Crystal; Symmetry; Functional; Remark; Energy relative to the P6/mmm structure [meV/atom]
beta-tin elemental silicon; I41/amd, no. 141; DFT-LDA; doubtful: it includes the strain energy of another functional's geometry; -6.56